First-principles data

PET-OMat-S (machine-learned potential) run on rhombohedral Cd1 Pb1 Te2 (space group R-3m), bromine incorporated on the tellurium sublattice, substituted fraction x = 1/14 finished: substitution energy = -0.97 eV
r2SCAN run on hexagonal Mg2 Sc1(10-10) (space group P63/mmc), 5.5 Å slab finished: surface energy = 0.91 J/m2